With DFT-r2SCAN, we obtain for L12 Ir3Ti a critical temperature Tc (Coulomb pseudopotential μ* = 0.10) of 1.2 K and a critical temperature Tc (Coulomb pseudopotential μ* = 0.16) of 0.21 K.
Calculations on IrMgBiO6 in P-31c, no. 163 (at 300 K) with DFT-r2SCAN yield a wavenumber below which vibrational modes carry 50% of the heat current of 72 cm-1 and a wavenumber below which vibrational modes carry 90% of the heat current of 164 cm-1.
Calculations on B2SO6 in Ibam, no. 72 (at 300 K) with DFT-r2SCAN yield a phonon frequency below which 50% of the heat is carried for a grain size of 100 nm of 138 cm-1 and a phonon frequency below which 90% of the heat is carried for a grain size of 100 nm of 369 cm-1.
With HSE06+SOC, we obtain for p-type conduction in LaOS in Cmce, no. 64 a peak thermoelectric power factor per relaxation time at 300 K of 8.9 ×10¹⁰ W/(m K² s), a peak thermoelectric power factor per relaxation time at 600 K of 18 ×10¹⁰ W/(m K² s) and a peak thermoelectric power factor per relaxation time at 900 K of 26 ×10¹⁰ W/(m K² s).
Calculations on L12 Rh3Sc with DFT-r2SCAN yield a critical temperature Tc (Coulomb pseudopotential μ* = 0.10) of 1.3 K and a critical temperature Tc (Coulomb pseudopotential μ* = 0.16) of 0.26 K.
Calculations on Rh2Se3O9 in P6_3/m, no. 176 (at 600 K) with DFT-r2SCAN yield a third-order force as a percentage of the second-order force for classical thermal displacements of 22, a percent 4-phonon contribution to τ⁻¹ of heat-carrying phonons of 15 and a coherences' conductivity κC as a percentage of total lattice thermal conductivity of 11.
Calculations on conduction electrons in ordered Ba0.2Sr0.8Te in I4/mmm, no. 139 with r²SCAN+SOC yield a S (600 K, doping 1e+18 cm⁻³) of -547 μV/K, a S (600 K, doping 1e+19 cm⁻³) of -351 μV/K, a S (600 K, doping 1e+20 cm⁻³) of -171 μV/K and a S (600 K, doping 1e+21 cm⁻³) of -47 μV/K.
Calculations on Pb2NaIO6 in P2_1/c, no. 14 with DFT-r2SCAN yield a static k value of 37.6.